{"compound": "2H-WS2", "space_group": "No. 194", "system": "vacant W site neighboring interstitial H, 2H polytype, at the measured lattice, charge -1, Cs symmetry, local vibrational mode: the 2nd highest of 3, a bend or wag of H across its bond to S", "method": "r²SCAN", "remark": "the ground state's spin is unsure", "kinetic energy distribution (KED) fraction for the H atom in the defect": 0.96, "fractional contribution to the kinetic energy of the mode from one sulfur atom located 1.35 Å from the defect hydrogen": 0.03, "polar angle θ of the displacement relative to c (defect H) [°]": 46}
{"compound": "hydroxylated hexagonal La2O3(0001), with 10.0 OH per nm²", "system": "band of the rock of CH3 bonded to Si (the higher in wavenumber of 2 such; 3 modes per cell) at the reacting site after the step O-H* + SiMe3(NMe2) → O-SiMe3* + HNMe2, 1.2 nm² cell", "method": "GGA-PBEsol", "remark": "not checked against measurements; one of several forms of this termination; the product may have lower forms", "IR intensity per cell with the field normal to the surface [km/mol]": 2.7}